First-principles data

Task: estimate the r2SCAN+D3(BJ) result for ordered SnS₀.₅Se₁.₅ (Cm, monoclinic) (ordering with Cm symmetry, 46% of pairs unlike).
Answer: relative energy vs. the Cm ordering with 50% heteroatomic pairs 0.107 meV per atom

Task: estimate the DFT-r2SCAN result for Li3AsSSe3 (Cm) (remark: doubtful: a label or description may not fit the structure that was computed).
Answer: relative energy vs. the Cm ordering with 50% heteroatomic pairs -0.120 meV per atom

Task: estimate the GFN1-xTB (tight binding) result for ordered Ga₀.₃₇₅Al₀.₆₂₅As (Cm, monoclinic) (ordering with Cm symmetry, 58% of pairs unlike).
Answer: relative energy vs. the Cm ordering with 50% heteroatomic pairs -2.314 meV per atom

Q: What does DFT-HSE06 give for Ag2CdGeSeTe3 (P1) (remark: doubtful: it includes the strain energy of another functional's geometry)?
A: The relative energy vs. the Cm ordering with 50% heteroatomic pairs is -0.230 meV per atom.

Q: What does DFT (LDA) give for Ag₂CdSiSeTe₃ (Cm, monoclinic) (ordering with P1 symmetry, 50% of pairs unlike) (remark: doubtful: it includes the strain energy of another functional's geometry)?
A: The relative energy vs. the Cm ordering with 50% heteroatomic pairs is 0.065 meV per atom.

Q: What does DFT-r2SCAN give for MgAg₂SnTe₃Se (Amm2, orthorhombic) (ordering with Cm symmetry, 42% of pairs unlike)?
A: The relative energy vs. the Cm ordering with 50% heteroatomic pairs is 7.287 meV per atom.